Simulation summary

With r²SCAN, we obtain for a neutral F vacancy in K2NaAlF6 [Fm-3m] (40-atom cell, from the pure elements) a defect formation enthalpy ΔH_f of 7.17 eV.
Calculations on W5Mo2 [C2/m] with PET-OMat-S (machine-learned potential) yield a frequency of the lowest Γ-point optical mode (negative values denote imaginary frequencies) of 142.6 cm^-1.
Calculations on the (010) surface of InI [Cmcm] (12.4 Å film) with SCAN yield an ionisation energy of 4.99 eV.
Calculations on ScInGaAlO₆ [R3, no. 146] with PBEsol yield a cell length a of 5.169 Å and a cell length c of 13.75 Å.
With LDA, we obtain for a neutral Nb vacancy in Nb2MoN3 [Cmcm] (36-atom cell, from the pure elements) a defect formation enthalpy ΔH_f of 1.21 eV.
Calculations on the (100) CdBiS₂Br surface [C2/m, no. 12] (film thickness 13.2 Å) with r²SCAN (remark: doubtful: it includes the strain energy of another functional's geometry) yield a surface energy σ of 0.39 J m⁻².
With r²SCAN, we obtain for Cd₁₀Se₈TeS [C222, no. 21] a harmonic average of the effective mass of holes over crystal directions of 0.229 m0.
Calculations on a V_{O}[0] center in Hf₂CO [R3̄m, no. 166] (28-atom supercell, referenced to the pure elements) with MACE-MPA-0 (machine-learned potential) yield a defect formation enthalpy ΔH_f of 5.04 eV.
Calculations on WSSe [R3m] with PET-MAD-S 1.6+D3(BJ) (machine-learned potential) yield an average volume per atom of 19.2 A^3/atom.
Calculations on an I_{Se} center (next to 1 Cu and 3 In) in copper indium selenide CuInSe₂ [R3m, no. 160] (25% I doping) with PBE (remark: doubtful) yield an electronic density of states near the Fermi level (within about 0.4 eV) of 0.428 states/eV per atom.
Calculations on the (0001) intermetallic InAl₃ surface [P6₃/mmc, no. 194] (film thickness 10.3 Å) with AM05 yield a work function Φ of 3.98 eV.
With PBEsol, we obtain for a (100)-oriented surface of vanadium tantalum oxide VTaO₄ [I4̄m2, no. 119] (film thickness 3.9 Å) an electron affinity χ of 4.59 eV.
With LDA, we obtain for the tungsten vanadium sulfide WVS₄ [P6̄m2, no. 187] (remark: doubtful: it includes the strain energy of another functional's geometry) an E_form of -1.05 eV/atom.
Calculations on the (112̄0) AlBAs₂ surface [R3m, no. 160] (film thickness 16.7 Å) with PBE yield an electron affinity χ of 4.38 eV.
Calculations on Al2CS [R3m] with SevenNet-0 (machine-learned potential) yield an E_form of -0.48 eV/atom.
With PBE+D3(BJ), we obtain for a 2D form of Hf₂P₃I₃ [Pm, no. 6] (N = 2 layers) (remark: doubtful: the cells may differ in a second way, such as a distortion that only some of them made, so their differences needn't come from the stated change) an avg. NN distance r_NN of 2.630 Å and an average spacing between neighboring layers of 9.135 Å.
With PBEsol, we obtain for Ge substituting for Ga (site 3 of 3) in InGa3Al3P7 [Cm] (16.7% Ge) a computed max. energy gap near E_F of 1.059 eV and a computed gap between the highest occupied and lowest unoccupied levels of 0.000 eV.
Calculations on a V_{S}[0] center (site 1 of 3) in ZrSSe [P3m1, no. 156] (36 atoms/cell) with r2SCAN+D3(BJ) yield a mean outward relaxation of the nearest neighbours around the defect of 0.069 Å and a largest atomic shift in the host crystal of 0.071 Å.
With MACE-MPA-0 (machine-learned potential), we obtain for a (001)-oriented surface of palladium copper arsenide PdCu₃As₂ [P4̄m2, no. 115] (film thickness 5.9 Å) a surface energy σ of 0.49 J m⁻².
With PBE+U, we obtain for hercynite (FeAl₂O₄) a largest local spin magnetic moment μ_spin of 3.721 μ_B.
With HSE06, we obtain for a (112̄0)-oriented surface of indium gallium aluminum arsenide InGaAlAs₃ [P3m1, no. 156] (film thickness 4.2 Å) a computed band gap of 2.41 eV.
Calculations on a C_{N} center in tungsten nitride WN [P3m1, no. 156] (biaxial ε_∥ = +1.2% on (0001), doping level 1/18) with optB86b-vdW yield an electronic density of states near the Fermi level (within about 0.4 eV) of 0.515 states/eV per atom.
With MACE-MPA-0 (machine-learned potential), we obtain for Ag3Cu2Cl5 [C2/m] an average volume per atom of 24.5 A^3/atom.
Calculations on the magnesium zinc oxide MgZn₂O₃ [Imm2, no. 44] with PBE yield a cell length a of 3.274 Å, a lattice parameter b of 9.788 Å, a cell length c of 4.593 Å, a mass density of 4.582 g/cm3, an avg. NN distance r_NN of 1.990 Å and a minimum nearest-neighbour distance of 1.981 Å.